Computed values

compound; space group; system; theory; remark; result
Pb2ZrNbO6; P4mm; -; PBEsol; -; E_form -2.3 eV per atom
GaIn2ScN4; No. 156; -1.2% (0001) biaxial strain; PBE; -; electron effective mass 0.15 m₀
ZnMg3O4; No. 8; -; PBEsol; -; electron effective mass 0.31 m₀
BaSrHfPbO6; Pmm2; -; MACE-MPA-0 (machine-learned potential); -; E_form -2.7 eV per atom
ZnCu3NiCo3; No. 187; under 8 GPa; PBEsol; -; magnetic moment 0.6 μ_B/atom
Ni2PdZrSi4; No. 6; +3% (001) biaxial strain; PBEsol; -; "largest Zr–ligand distance in the first coordination shell 3.272 Å; strain along the (001) plane normal -5.073 %"
WRuN2; No. 156; -; LDA; -; "density of states within about 0.2 eV of the Fermi energy 0.603 states/eV per atom; ⟨vF⟩ 3.549 10⁵ m/s"
PtRuS4; No. 65; -; SCAN; doubtful: it includes the strain energy of another functional's geometry; E_form -0.3 eV per atom
Pb3NiP4; No. 121; under 4 GPa; PBE; -; density of states within about 0.2 eV of the Fermi energy 0.234 states/eV per atom
Ta3ZrSi4; No. 6; -; PBE; -; atomic volume 16 Å^3/atom
Ti5HfN6; No. 2; -; MACE-MPA-0 (machine-learned potential); -; bulk modulus K 249 GPa
Al3Rh; No. 221; uniaxial strain ε = +1% along [111]; revTPSS; -; atomic volume 14 Å^3/atom